HZO (space group Pc), Ge replacing Hf, net spin 1 μB at charge +1 and 0 μB at charge 0 by DFT-r2SCAN (remark: the host also self-traps holes; such energies were too low in their lab check) -> vertical photoionization energy for hole emission from charge state +1 1.25 eV
gas-phase abstraction Sc(Me-amd)Cp2 + CH3 → Sc(CH3NC(CH3)NCH2)Cp2 + CH4, Me-amd: N,N'-dimethylacetamidinate by PW6B95-D3(BJ)//ωB97X-D3(BJ) (remark: the same calculation in ωB97M-V missed its lab check on activation energies) -> activation enthalpy at 298 K relative to the separated reactants on the doublet surface 15.2 kJ/mol
tetragonal diplatinum silicide (space group I4/mmm), self-supporting film (orientation (001), thickness 1.29 nm), 9 atomic layers, both faces Si-terminated, 300 K, current along [110] by DFT-r2SCAN (remark: not checked against measurements) -> conductance per unit width in the ballistic limit 7.22 G₀/nm, area-specific ballistic conductance G_bal/A 0.433 ×10¹⁵ S/m², Sharvin conductance per unit area relative to the bulk value 0.803, conductivity relative to bulk at the same constant relaxation time 0.521
amorphous In-Zn mixed oxide with a molar In-to-Zn ratio of 5:1, O atom (bonded to 3 In and 1 Zn; 3.06 Å from the defect) at an O vacancy (charge 0; the missing O was bonded to 2 In and 1 Zn; nearest metals In at 1.2 Å, In at 2.1 Å, Zn at 2.2 Å, Zn at 3.1 Å and In at 3.4 Å) by DFT-r2SCAN (remark: such values missed their lab check; a learned potential made the glass) -> electric quadrupole coupling constant C_Q of the O-17 nucleus -1.53 MHz, EFG asymmetry parameter η 0.74
In-Ga-Zn oxide (amorphous, 1:4:1 metal atomic ratio), Ga atom (with a share of the trapped electrons; neighbours O at 1.91, 1.93, 1.93 and 2.32 Å; nearest metal Ga at 2.59 Å; 1.78 Å from the defect) at an O vacancy (charge 0; the missing O was bonded to 3 Ga and 1 Zn; nearest metals Ga at 1.4 Å, Ga at 1.8 Å, Ga at 2.4 Å, Zn at 2.5 Å and Ga at 3.7 Å) by DFT-r2SCAN (remark: not checked against measurements; a learned potential made the glass; with the core hole its sign may differ) -> Ga 1s binding energy shift in the initial-state approximation, relative to the Ga mean in the pristine film -0.26 eV, Ga 1s binding energy shift in the initial-state approximation, relative to the same atom without the defect 0.15 eV
cubic indium(III) oxide, Cd replacing In, C2-symmetric In site, charge -1, no free-carrier scattering, 1e20 defects/cm³ by HSE06 (partly with r²SCAN force constants) + T-matrix and Boltzmann transport (remark: the same calculation in r2SCAN missed its lab check on dopants that give free carriers; the defect's scattering is probably a little low) -> ⟨τph-def⁻¹⟩ at 0.5 THz (IFC perturbation only) 0.0040 ns⁻¹, ⟨τph-def⁻¹⟩ at 1 THz (IFC perturbation only) 0.066 ns⁻¹, ⟨τph-def⁻¹⟩ at 1.5 THz (IFC perturbation only) 0.41 ns⁻¹, ⟨τph-def⁻¹⟩ at 2 THz (IFC perturbation only) 2.1 ns⁻¹, ⟨τph-def⁻¹⟩ at 3 THz (IFC perturbation only) 23 ns⁻¹, ⟨τph-def⁻¹⟩ at 4 THz (IFC perturbation only) 25 ns⁻¹
wurtzite aluminum nitride (space group P63mc), defect pair of Ca replacing Al and Li replacing Al, charge 0, spin 1/2, about C1 symmetry, nucleus: N with 1 N at 1.39 Å, 2 Al at 1.99 to 2.01 Å, 1 Li at 2.04 Å and 1 Ca at 2.48 Å, with the most spin by r²SCAN on HSE06 geometries (remark: the sign means little, as η is near 1) -> ¹⁴N quadrupole coupling constant e²qQ/h -3.91 MHz
gas-phase protolysis Ru(CH3)Cp(CO)2 + CH3OH → Ru(CH3O)Cp(CO)2 + CH4 by PW6B95-D3(BJ)//ωB97X-D3(BJ) (remark: the same calculation in ωB97M-V missed its lab check on activation energies) -> TS enthalpy at 298 K relative to separated reactants (singlet pathway, step 2 of 2) 63.0 kJ/mol
reaction MoH2(EtCp)2* → MoH(EtCp)2* + H* on Mo(110) precovered with 9.1 CO per nm², 1.75 nm² cell by RPBE//rev-vdW-DF2 (remark: an adsorbate's ring lies on the surface, and has nearly left its metal; an adsorbed state may be short-lived; the reactant is unbound in this method, so this means little) -> forward barrier Ea,fwd, referenced to the adsorbed reactant 0.33 eV
fluorine-passivated wurtzite ZnO(10-10) with 11.9 fluorine atoms per nm², ligand transfer F* + TiBr4 → Br* + TiFBr3, which hands Br to a top Zn atom (originally bonded to 4 F and 1 O), 1.34 nm² cell by r²SCAN+rVV10 (remark: the surface is metastable, as it has a lower form) -> zero-point energy correction to the transition-state energy, relative to the separated reactants 0.01 eV, ZPVE correction to ΔE_rxn (separated products relative to separated reactants) 0.00 eV
a-Ga2O3, H atom (neighbours Ga at 1.64 Å (which has 4 O), Ga at 1.81 Å (4 O); nearest O at 2.35 and 2.36 Å) at an O vacancy with one H 2.6 Å away (charge -1; as H on metal; the missing O was bonded to 4 Ga; the metals nearest to the vacant site are Ga at 1.5 Å, Ga at 1.8 Å, Ga at 2.3 Å, Ga at 2.3 Å and Ga at 3.3 Å) by HSE06 on r²SCAN geometries (remark: such values missed their lab check, which had only other elements; a learned potential made the glass; metals trap two of the electrons) -> nuclear quadrupole coupling constant C_Q of ²H 0.056 MHz, EFG asymmetry parameter η 0.80
step RhCl3* → RhCl2* + Cl* on Cl-precovered RhAl(110) (Al/Rh termination, 5.9 Cl nm⁻²), 1.01 nm² cell by harmonic transition-state theory on optB88-vdW//rev-vdW-DF2 (remark: the same calculation in rev-vdW-DF2 missed its lab check on clean surfaces' barriers; the saddle has no imaginary mode on a rigid slab; any barrier to entering the layer is left out; may be too fast, as any rise to the separated fragments isn't counted) -> log10(reaction probability per collision from the gas) at 300 °C, site blocking by the layer ignored 0.0